Simulation summary

## ReTb3B7 (space group Cmcm, No. 63)
DFT (r2SCAN) results
bulk modulus: 175 GPa

## Pb3Zr5O (space group P63/mcm, No. 193)
DFT (r2SCAN) results
volume per atom: 20.5 Å³ per atom

## PbAg3F6 (space group Cmmm, No. 65), (0 2 1) surface
DFT (r2SCAN) results
valence band maximum below the vacuum level: 5.65 eV

## SnAuPr (space group P63mc, No. 186)
Meep, on r²SCAN results
contrast of the reticle's dense line/space pattern: 93.3 %
mask-induced best-focus difference between two pitches: 11.5 nm

## GePN3 (space group P21), temperature: 900
DFT (r2SCAN) results
c-axis lattice thermal conductivity at 900 K from the Boltzmann transport equation with r2SCAN: 13.89 W/mK

## Ta3C2O (space group C2/m, No. 12)
DFT (r2SCAN) results
density: 14.24 g/cm3
energy above the lowest-energy combination of other phases: 227 meV atom⁻¹
cohesive energy: 8.03 eV/atom
total DOS at the Fermi energy: 0.28 per eV per atom

## ZrSrSe3 (space group Pnma, No. 62)
DFT (r2SCAN) results
theoretical direct band gap: 0.48 eV

## Th3P4-type Nd3Te4
fully quasi-harmonic phonons in HSE06 (with r²SCAN's k-mesh correction) results
HSE06 fully quasi-harmonic mean linear CTE at 300 K: 28.1 ppm/K